DFT results

| formula | symmetry | case | functional | remark | result |
|---|---|---|---|---|---|
| monoclinic hafnium oxide | - | Ag_{Hf} defect, N↑ − N↓ equivalent to 1 μB at q = -2 and 0 μB at q = -3 | r²SCAN + one-dimensional multiphonon theory with HSE06 coupling | such values missed their lab check badly, and real capture can be far faster | direct NMP electron capture cross section, 300 K, charge state -2 4.3e-23 cm² |
| c-silicon | - | Sb_{Si}–Au_{Si} pair, N↑ − N↓ equivalent to 2 μB at q = 0 and 1 μB at q = -1 | r²SCAN + one-dimensional multiphonon theory with HSE06 coupling | the spin is unsure; the carrier changes its orbital on the way; from an extrapolated curve; other routes probably dominate; such values missed their lab check badly, and real capture can be far faster | hole capture cross-section σp at 300 K via direct multiphonon emission, defect charge q = -1 before capture 1.8e-19 cm² |
| monoclinic IGZO (InGaZnO4) | P2/m | N_{O} defect, ordered-cation model, O site with local environment Ga×2, Zn×2, mean 1.99 Å, N↑ − N↓ equivalent to 2 μB at q = +3 and 1 μB at q = +2 | DD-r²SCAN + one-dimensional multiphonon theory with HSE06 coupling | one charge is never the lowest (negative U); the spin is unsure; an unsure charge correction; from an extrapolated curve; other routes probably dominate; depends on where the coupling is taken; such values missed their lab check badly, and real capture can be far faster | direct NMP electron capture cross section, 300 K, charge state +3 2.6e-16 cm² |
| wurtzite gallium nitride | P6_3mc | V_{N}–Sc_{Ga} pair, N↑ − N↓ equivalent to 1 μB at q = 0 and 2 μB at q = -1 | r²SCAN + one-dimensional multiphonon theory with HSE06 coupling | the spin is unsure; one charge would lose its carrier to a band; such values missed their lab check badly, and real capture can be far faster | direct NMP electron capture cross section, 300 K, charge state 0 8.3e-21 cm² |
| β-silicon nitride | P6_3/m | N_{Si} defect, N↑ − N↓ equivalent to 1 μB at q = -2 and 0 μB at q = -3 | DD-r²SCAN + one-dimensional multiphonon theory with HSE06 coupling | the repulsion is overstated; such values missed their lab check badly, and real capture can be far faster | direct NMP electron capture cross section, 300 K, charge state -2 8.2e-21 cm² |
| wurtzite AlN | P63mc | vacancy of N, net spin 1 μB at charge +2 and 0 μB at charge +1 | HSE06 + one-dimensional multiphonon theory | such values missed their lab check badly, and real capture can be far faster | hole capture cross-section σp at 300 K via direct multiphonon emission, defect charge q = +1 before capture 3.8e-19 cm²; hole capture cross-section σp at 150 K via direct multiphonon emission, defect charge q = +1 before capture 5.4e-20 cm²; hole capture cross-section σp at 450 K via direct multiphonon emission, defect charge q = +1 before capture 8.4e-19 cm²; direct multiphonon rate coefficient for hole capture at T = 300 K into the defect with initial charge q = +1 3.5e-12 cm³/s; activation energy of the hole capture cross section near 300 K for charge state +1 0.06 eV |
| HfZrO4 | Pc | W on Hf's site, net spin 0 μB at charge +2 and 1 μB at charge +1 | r²SCAN + one-dimensional multiphonon theory with HSE06 coupling | from an extrapolated curve; other routes probably dominate; such values missed their lab check badly, and real capture can be far faster | direct NMP electron capture cross section, 300 K, charge state +2 9.8e-19 cm² |
| wurtzite ZnO | P63mc | vacancy of O next to a vacancy of O, net spin 1 μB at charge +1 and 0 μB at charge 0 | r²SCAN + one-dimensional multiphonon theory with HSE06 coupling | one charge is never the lowest (negative U); the pair isn't bound at some charges; near or past the s-wave limit, so it only shows fast capture; such values missed their lab check badly, and real capture can be far faster | direct NMP electron capture cross section, 300 K, charge state +1 2.3e-13 cm² |